DFT results

Q: What does MACE-MPA-0 (machine-learned potential) give for TiVMoRu (F-43m)?
A: The formation energy is -0.36 eV/atom.

Task: estimate the PET-OMAD-S (machine-learned potential) result for AgHg2InTe4 (I-42m).
Answer: formation energy -0.17 eV/atom

Task: estimate the r2SCAN meta-GGA result for ScZrNi2 (#225) (constrained to the ScZrRu2 lattice).
Answer: density of states within about 0.2 eV of the Fermi level 0.854 states/eV per atom, mean Fermi velocity 4.117 10⁵ m/s and largest spin moment on one atom 0.000 μB

Q: What does HSE06 hybrid DFT give for ordered Lu2Se2.5S0.5 (#2)?
A: The calculated band gap is 1.81 eV.

Q: What does PBEsol0 give for Cs2NaIrO6 (#225)?
A: The calculated band gap is 2.17 eV.

Q: What does HSE06 hybrid DFT give for AgIn2NiBiSb (#5) (at a pressure of 2 GPa)?
A: The calculated band gap is 0.00 eV.

Q: What does DFT-LDA give for BiNbO4 (#13) (remark: doubtful: it includes the strain energy of another functional's geometry)?
A: The formation energy is -2.48 eV/atom.

Task: estimate the optPBE-vdW result for AlYZn4 (#191).
Answer: formation energy -0.28 eV/atom

Task: estimate the MACE-MPA-0 (machine-learned potential) result for PdPtAgGa (I4/mmm) (-2% biaxial strain in the (001) plane) (remark: without LO-TO splitting).
Answer: highest zone-center phonon 195 cm-1

Task: estimate the TPSSh result for VInF3 (Pm-3m).
Answer: largest spin moment on one atom 2.663 μB

Task: estimate the r2SCAN+D3(BJ)-ATM result for KYS2 (#166) (+2% biaxial strain parallel to (11-20)) (remark: without LO-TO splitting).
Answer: highest zone-center phonon 272 cm-1

Q: What does PET-MAD-S 1.6 (machine-learned potential) give for ordered Y2As0.5Sb0.5Bi (#10)?
A: The formation energy is -1.35 eV/atom.